Calculated properties

At the r2SCAN level, a V_O center in cuprite dicopper oxide (q = 0) (remark: such values missed their lab check, which had only other elements) shows an initial-state Cu 2p binding-energy shift from the perfect crystal (mean over 4 atoms 1.5 Å from the defect's centre) of -0.08 eV and an initial-state Cu 2p binding-energy shift from the perfect crystal (mean over 8 atoms 3.5 Å from the defect's centre) of 0.08 eV.